{"compound": "Ti2N2O", "space_group": "No. 36", "method": "MACE-MPA-0 (machine-learned potential)", "lowest Γ-point phonon frequency excluding acoustic modes (imaginary reported as negative) [1/cm]": 79.71}
{"compound": "MnAu", "space_group": "No. 221", "system": "uniaxial strain ∥ [001]: -0.5%", "method": "DFT (r2SCAN)", "DOS near EF (about ±0.4 eV) [states/eV per atom]": 0.375, "largest atomic spin magnetic moment [Bohr magnetons]": 4.158, "expt.": "unstrained MnAu (CsCl type, tetragonally distorted at room temperature, P4/mmm): ordered moment 4.6 μB (for Mn, extrapolated to 0 K)"}